low-cristobalite SiO2(101) (single-silanol coverage: 4.9 nm⁻²), band of the bend of OH bonded to Hf and Si (one mode per cell) at the reacting site before the step O-HfCl3* + Me2NNH2 → O-HfCl2(NHNMe2)* + HCl (earlier: HfCl4 binds at O-H and loses Cl as HCl), cell area 1.6 nm² by GGA-PBEsol (remark: not checked against measurements) => infrared intensity per cell for polarization perpendicular to the surface 120 km/mol